Formula  Space group  System  Theory  Remark  Site spin magnetisation (Voronoi-cell integration) [electrons]
monoclinic HfO2  P21/c  Sc on Hf's site, charge 0, spin 1/2, about C1 symmetry, nucleus: Hf with 7 O at 2.03 to 2.21 Å, 2.14 Å from the atom with the most spin  DD-PBE0 on HSE06 geometries  a lower, rearranged state exists  -0.013
Si-I  -  carbon-vacancy complex, charge -1, spin 1/2, about Cs symmetry, nucleus: Si with 4 Si at 2.36 Å, 5.91 Å from the atom with the most spin, mean of 2 alike  DD-PBE0 on HSE06 geometries  -  0.016